First-principles data

With r²SCAN, we obtain for 15R-zinc sulfide a conduction-band effective mass of 0.21 m0. As measured, ZnS (hexagonal (C6v)) has an electron mass of 0.28 m_e (single crystal). With r2SCAN+rVV10, we obtain for barium zirconium selenide in Pm-3m a conduction-band effective mass of 0.24 m0. With r²SCAN, we obtain for indium hydroxide in R-3 a conduction-band effective mass of 0.37 m0. With r²SCAN, we obtain for KCuPd2F8 in P-1 a conduction-band effective mass of 9.20 m0. Calculations on K2CeBiS4 in P2/m with r2SCAN+rVV10 yield a conduction-band effective mass of 0.51 m0. With r2SCAN+rVV10, we obtain for C10H16Br6In2P2 in Pm a conduction-band effective mass of 1.80 m0. With r²SCAN, we obtain for Rb3K3ZnF8 in R-3m a conduction-band effective mass of 0.62 m0. With r²SCAN, we obtain for NbFeRuAl in F-43m a conduction-band effective mass of 0.21 m0. Calculations on CsKU2O7 in P4/mmm with r²SCAN yield a conduction-band effective mass of 39.00 m0. Calculations on Cs2Hg2I4Br2·H2O in Pc with r2SCAN+rVV10 yield a conduction-band effective mass of 0.35 m0. With r2SCAN+U, we obtain for NaCu2UBr8 in P-1 a conduction-band effective mass of 9.40 m0. With r2SCAN+rVV10, we obtain for CsLiReBr6 in P-31c a conduction-band effective mass of 9.40 m0. With r2SCAN+rVV10, we obtain for KBiCdCl6 in P-31c a conduction-band effective mass of 1.40 m0. With r²SCAN, we obtain for Mn(BH4)2 in P-4n2 a conduction-band effective mass of 3.20 m0. With r2SCAN+U, we obtain for Sr4NiTaO8 in Cmmm a conduction-band effective mass of 1.20 m0. Calculations on ordered Mg0.4Cd0.2Zn0.4Te in I-4m2 with r2SCAN+rVV10 yield a conduction-band effective mass of 0.16 m0.